First-principles data

GaIr2LaTi in I-4m2 | r²SCAN | mean Bader basin volume (La) 20.6 Å³ | mean Bader basin volume (Ti) 10.6 Å³ | mean Bader basin volume (Ir) 25.4 Å³ | mean Bader basin volume (Ga) 14.7 Å³
Bi3Te3Y10 in P-62m | r2SCAN+rVV10 | mean Bader basin volume (Y) 20.8 Å³ | mean Bader basin volume (Bi) 40.8 Å³ | mean Bader basin volume (Te) 38.3 Å³
Co4Sb12Sr in Im-3 | r²SCAN | mean Bader basin volume (Sr) 18.7 Å³ | mean Bader basin volume (Co) 13.8 Å³ | mean Bader basin volume (Sb) 26.1 Å³
BaCaCoO4 in P2_1/m | r2SCAN+U | mean Bader basin volume (Ba) 24.8 Å³ | mean Bader basin volume (Ca) 12.1 Å³ | mean Bader basin volume (Co) 8.6 Å³ | mean Bader basin volume (O) 16.4 Å³
GeLi2S4Zn in Pc | r²SCAN | mean Bader basin volume (Li) 3.7 Å³ | mean Bader basin volume (Zn) 13.3 Å³ | mean Bader basin volume (Ge) 12.8 Å³ | mean Bader basin volume (S) 31.7 Å³
Au2SnSr2 in C2/c | r²SCAN | mean Bader basin volume (Sr) 20.0 Å³ | mean Bader basin volume (Au) 30.7 Å³ | mean Bader basin volume (Sn) 34.5 Å³
AgMnS4Ta in Imma | r²SCAN | mean Bader basin volume (Ag) 21.3 Å³ | mean Bader basin volume (Mn) 11.4 Å³ | mean Bader basin volume (Ta) 12.3 Å³ | mean Bader basin volume (S) 24.6 Å³
La5P4Te in Immm | r2SCAN+rVV10 | mean Bader basin volume (La) 22.8 Å³ | mean Bader basin volume (P) 33.6 Å³ | mean Bader basin volume (Te) 39.4 Å³
Cu3LaSe3 in R-3 | r²SCAN | mean Bader basin volume (La) 21.3 Å³ | mean Bader basin volume (Cu) 14.4 Å³ | mean Bader basin volume (Se) 27.9 Å³
KGdW2O8 in C2/c | r²SCAN | mean Bader basin volume (K) 18.7 Å³ | mean Bader basin volume (Gd) 14.0 Å³ | mean Bader basin volume (W) 9.0 Å³ | mean Bader basin volume (O) 13.8 Å³
PrZn2Al2 in I4/mmm | r²SCAN | mean Bader basin volume (Pr) 21.7 Å³ | mean Bader basin volume (Zn) 22.6 Å³ | mean Bader basin volume (Al) 14.6 Å³
La6Al2GeS14 in P3 | r²SCAN | mean Bader basin volume (La) 20.8 Å³ | mean Bader basin volume (Al) 5.0 Å³ | mean Bader basin volume (Ge) 12.2 Å³ | mean Bader basin volume (S) 28.4 Å³
Al4NiZr in Cmcm | r²SCAN | mean Bader basin volume (Zr) 16.2 Å³ | mean Bader basin volume (Ni) 27.0 Å³ | mean Bader basin volume (Al) 12.9 Å³
NbPdSe5 in Cmcm | r2SCAN+rVV10 | mean Bader basin volume (Pd) 15.6 Å³ | mean Bader basin volume (Nb) 12.5 Å³ | mean Bader basin volume (Se) 25.9 Å³
CrKP2S5Se2 in C2 | r2SCAN+rVV10 | mean Bader basin volume (K) 22.9 Å³ | mean Bader basin volume (Cr) 10.2 Å³ | mean Bader basin volume (P) 11.4 Å³ | mean Bader basin volume (Se) 32.6 Å³ | mean Bader basin volume (S) 28.3 Å³
NbTi4Zn in C2/m | r²SCAN | mean Bader basin volume (Ti) 13.9 Å³ | mean Bader basin volume (Nb) 23.9 Å³ | mean Bader basin volume (Zn) 20.2 Å³